DFT results

According to rev-vdW-DF2, CH₃C(C)C/Ru(0001) has a shortest bond from adsorbate C to surface Ru of 2.00 Å, a longest C-C bond length within the adsorbate of 1.50 Å and a C-H bond length within the adsorbate of 1.10 Å.